Calculated properties

At the LAK on r2SCAN geometries level, an In atom (bonded to 4 O at 2.00 to 2.08 Å) in reduced-density amorphous InGaZnO4 (ρ = 4.75 g cm⁻³) (pristine structure from quench run 3) (remark: such values missed their lab check, which had only other elements; a learned potential made the glass; the sign means little, as η is near 1) shows a quadrupole coupling C_Q of ¹¹⁵In of -231 MHz.